Computed values

Cl at the Br position (ClBr) in rhombohedral cesium beryllium bromide CsBeBr₃ in R3m (1 in 27) was studied in LDA (remark: doubtful: it includes the strain energy of another functional's geometry), where its substitution energy E_sub equals -0.41 eV. Tl at the Al position (TlAl) (site 2 of 3) in tetragonal intermetallic La₂PtCu₃Al₄ in P4̄m2 (1 in 16) was studied in LDA (remark: doubtful: it includes the strain energy of another functional's geometry), where its substitution energy E_sub equals 0.66 eV. Within HSE06, Fe at the Mo position (FeMo) (next to 4 Mo, 1 Ta and 3 Ti) in orthorhombic intermetallic Ti₃TaMo₈ in Immm (1 in 24) is found to have a substitution energy E_sub of 1.48 eV. Be substituting for Pd in VPd3 in Pm-3m (1 in 24) was studied in PBEsol, where its substitution energy E_sub equals 0.20 eV. Cd at the Ga position (CdGa) in hexagonal Ti₄GaSiC₂ in P6̄m2 (1 in 4) was studied in PBEsol, where its substitution energy E_sub equals 1.13 eV. Within HSE06, Ta substituting for Zr in YZr2Zn9 in C2/m (1 in 6) is found to have a substitution energy E_sub of 0.87 eV. Re at the Ni position (ReNi) in hexagonal perovskite BaNiO₃ (1 in 6) was studied in HSE06 (remark: doubtful: it includes the strain energy of another functional's geometry), where its substitution energy E_sub equals -2.95 eV. Within r2SCAN, Sn substituting for Nb in NbS in P3m1 (1 in 18) is found to have a substitution energy E_sub of 3.73 eV.